Computed values

Formula; Symmetry; Case; Theory; Remark; Computed lowest direct band-gap energy E_dir [eV]
Sn2S3Se; Pm; +2% biaxial strain in the (100) plane; HSE06; -; 1.783
InB3P4; P-43m; +0.8% uniaxial strain along [111]; r2SCAN; doubtful: the gap is so narrow that the bands may be crossed or inverted; 0.061
sulvanite-type Cu3TaSe4; P-43m; +2.4% uniaxial strain along [111], other dimensions held; optB88-vdW; -; 1.950
Cd3SnS2Se2; P3m1; on the lattice of Cd3ZnS2Se2; HSE06; -; 1.953